[dielectric-dependent range-separated hybrid r2SCAN] Se vacancy in freestanding monolayer 1T-HfSe2: most stable charge with Fermi level in mid gap = 2 e, highest stable charge = 2 e, lowest stable charge = 0.00 e
[HSE06 on r2SCAN geometries] a-InGaZnO4 cooled at a rate of 270 × 10¹² K/s, Zn atom (bonded to 5 O; 3.07 Å from the defect) at an O vacancy holding one H (charge -1; as H on metal; the missing O was bonded to 2 In, 1 Ga and 1 Zn; nearest metals Zn at 1.8 Å, In at 1.8 Å, Ga at 1.9 Å, In at 2.7 Å and Ga at 3.3 Å) (remark: such values missed their lab check; a learned potential made the glass; it may ionize in a larger cell; metals trap two of the electrons, and in HSE06 such forms are almost never as stable as charge +1; includes a lasting rearrangement of the glass): quadrupole coupling C_Q of ⁶⁷Zn = 10.9 MHz
[PW6B95-D3(BJ)//ωB97X-D3(BJ)] intermediate of the gas-phase oxidative addition IrCp(CO) + SiH2Cl2 → IrH(SiHCl2)Cp(CO), triplet, with both the old and the new bonds, off the path (remark: not checked against measurements; strong spin-orbit coupling is left out): enthalpy at 298 K relative to the separated reactants = -21.4 kJ/mol
[HSE06 on r2SCAN geometries] SiGe (F-43m) with Ga on 6.25% of the Si sites (1.5×10²¹ cm⁻³), ordered alloy, periodic array of neutral dopants, at the undoped r2SCAN lattice, no spin-orbit coupling (remark: not checked against measurements): Fermi level below the valence band edge = 0.422 eV, Fermi level below the conduction band edge = 1.403 eV